MnPd6Pt2 (C2/m) was studied in r²SCAN, where its mean Mn Bader volume equals 10.2 Å^3, its mean Pd Bader volume equals 14.9 Å^3 and its mean Pt Bader volume equals 17.5 Å^3.
Within r²SCAN, Al2SiO5 (Pm) is found to have a mean Al Bader volume of 3.4 Å^3, a mean Si Bader volume of 2.8 Å^3 and a mean O Bader volume of 15.3 Å^3.
Zr2Co2Pt (P4/mbm) was studied in r²SCAN, where its mean Zr Bader volume equals 13.2 Å^3, its mean Co Bader volume equals 14.9 Å^3 and its mean Pt Bader volume equals 23.1 Å^3.
Within r²SCAN, NbAlB4 (Immm) is found to have a mean Nb Bader volume of 11.9 Å^3, a mean Al Bader volume of 4.5 Å^3 and a mean B Bader volume of 9.3 Å^3.
Hf2ZnGe (P2_1/m) was studied in r²SCAN, where its mean Hf Bader volume equals 15.8 Å^3, its mean Zn Bader volume equals 18.7 Å^3 and its mean Ge Bader volume equals 22.2 Å^3.
NbNi15Ge4 (P4/mmm) was studied in r²SCAN, where its mean Nb Bader volume equals 11.8 Å^3, its mean Ni Bader volume equals 10.9 Å^3 and its mean Ge Bader volume equals 12.5 Å^3.
Sc2Hf3Zn2 (R3m) was studied in r²SCAN, where its mean Sc Bader volume equals 12.8 Å^3, its mean Hf Bader volume equals 22.8 Å^3 and its mean Zn Bader volume equals 23.9 Å^3.
Within r²SCAN, Pb4GaSb3O13 (R3m) is found to have a mean Pb Bader volume of 20.9 Å^3, a mean Ga Bader volume of 7.3 Å^3, a mean Sb Bader volume of 8.9 Å^3 and a mean O Bader volume of 13.1 Å^3.
Within r²SCAN, La3Au2N (C2/c) is found to have a mean La Bader volume of 23.6 Å^3, a mean Au Bader volume of 35.3 Å^3 and a mean N Bader volume of 15.5 Å^3.
Sc4SnSbN (Cmcm) was studied in r²SCAN, where its mean Sc Bader volume equals 12.0 Å^3, its mean Sn Bader volume equals 40.1 Å^3, its mean Sb Bader volume equals 39.7 Å^3 and its mean N Bader volume equals 14.2 Å^3.
Ba6PtAu2In (R3) was studied in r²SCAN, where its mean Ba Bader volume equals 38.7 Å^3, its mean Pt Bader volume equals 49.4 Å^3, its mean Au Bader volume equals 48.6 Å^3 and its mean In Bader volume equals 72.2 Å^3.
Mg2In8Bi (P4/mmm) was studied in r²SCAN, where its mean Mg Bader volume equals 8.5 Å^3, its mean In Bader volume equals 29.5 Å^3 and its mean Bi Bader volume equals 37.5 Å^3.
Within r²SCAN, Mn3Pd3Au2 (Pmmm) is found to have a mean Mn Bader volume of 11.5 Å^3, a mean Pd Bader volume of 16.7 Å^3 and a mean Au Bader volume of 19.6 Å^3.
Tm5Co4Si14 (P2_1/c) was studied in r²SCAN, where its mean Tm Bader volume equals 14.3 Å^3, its mean Co Bader volume equals 13.3 Å^3 and its mean Si Bader volume equals 16.8 Å^3.
Within r²SCAN, NaSmS2 (R-3m) is found to have a mean Na Bader volume of 9.5 Å^3, a mean Sm Bader volume of 17.6 Å^3 and a mean S Bader volume of 33.9 Å^3.
Mg4Pt2Au3 (C2/m) was studied in r²SCAN, where its mean Mg Bader volume equals 5.4 Å^3, its mean Pt Bader volume equals 26.4 Å^3 and its mean Au Bader volume equals 24.8 Å^3.
Within r2SCAN+U+rVV10, titanium(III) oxychloride (TiOCl) (Pmmn) is found to have a mean Ti Bader volume of 8.8 Å^3, a mean O Bader volume of 13.2 Å^3 and a mean Cl Bader volume of 29.4 Å^3.
Hf2MoIr (Fm-3m) was studied in r²SCAN, where its mean Hf Bader volume equals 13.1 Å^3, its mean Mo Bader volume equals 19.3 Å^3 and its mean Ir Bader volume equals 24.3 Å^3.
Within r2SCAN+rVV10, BaAg2GeSe2S2 (C2) is found to have a mean Ag Bader volume of 21.7 Å^3, a mean Ba Bader volume of 26.6 Å^3, a mean Ge Bader volume of 13.7 Å^3, a mean Se Bader volume of 30.4 Å^3 and a mean S Bader volume of 27.0 Å^3.
Within r2SCAN+rVV10, ordered FrGa0.5Al0.5Se2 (C2) is found to have a mean Fr Bader volume of 44.1 Å^3, a mean Ga Bader volume of 14.0 Å^3, a mean Al Bader volume of 6.0 Å^3 and a mean Se Bader volume of 41.7 Å^3.
Within r²SCAN, PbLuAuS3 (Cmcm) is found to have a mean Pb Bader volume of 24.5 Å^3, a mean Lu Bader volume of 14.0 Å^3, a mean Au Bader volume of 25.3 Å^3 and a mean S Bader volume of 27.7 Å^3.
FrCuGaF6 (Imma) was studied in r²SCAN, where its mean Fr Bader volume equals 39.8 Å^3, its mean Cu Bader volume equals 8.7 Å^3, its mean Ga Bader volume equals 6.4 Å^3 and its mean F Bader volume equals 13.9 Å^3.
Within r²SCAN, TiNbIn2 (P4/mmm) is found to have a mean Ti Bader volume of 12.7 Å^3, a mean Nb Bader volume of 19.7 Å^3 and a mean In Bader volume of 22.1 Å^3.
Within r²SCAN, Au13Si2 (P-1) is found to have a mean Au Bader volume of 19.3 Å^3 and a mean Si Bader volume of 10.4 Å^3.
Na2HgSiS4 (I-4) was studied in r2SCAN+rVV10, where its mean Na Bader volume equals 10.4 Å^3, its mean Hg Bader volume equals 24.9 Å^3, its mean Si Bader volume equals 5.8 Å^3 and its mean S Bader volume equals 34.7 Å^3.
La5Ru2Pd (I4/mcm) was studied in r²SCAN, where its mean La Bader volume equals 25.6 Å^3, its mean Ru Bader volume equals 26.7 Å^3 and its mean Pd Bader volume equals 34.4 Å^3.
Within r²SCAN, YbPtGe2 (Immm) is found to have a mean Yb Bader volume of 15.9 Å^3, a mean Pt Bader volume of 23.3 Å^3 and a mean Ge Bader volume of 18.9 Å^3.
Within r²SCAN, Mg4In2Bi (I-42d) is found to have a mean Mg Bader volume of 8.9 Å^3, a mean In Bader volume of 45.2 Å^3 and a mean Bi Bader volume of 49.5 Å^3.
Within r²SCAN, TiTa5W6 (Immm) is found to have a mean Ti Bader volume of 9.8 Å^3, a mean Ta Bader volume of 14.8 Å^3 and a mean W Bader volume of 19.4 Å^3.
Co2AgZn9 (P4/mmm) was studied in r²SCAN, where its mean Co Bader volume equals 13.0 Å^3, its mean Ag Bader volume equals 17.5 Å^3 and its mean Zn Bader volume equals 13.0 Å^3.
Y2Ni2B2CN (P4mm) was studied in r²SCAN, where its mean Y Bader volume equals 13.0 Å^3, its mean Ni Bader volume equals 12.0 Å^3, its mean B Bader volume equals 6.6 Å^3, its mean C Bader volume equals 16.0 Å^3 and its mean N Bader volume equals 14.3 Å^3.
Within r2SCAN+rVV10, AgV2S4 (P3m1) is found to have a mean Ag Bader volume of 18.8 Å^3, a mean V Bader volume of 9.1 Å^3 and a mean S Bader volume of 20.5 Å^3.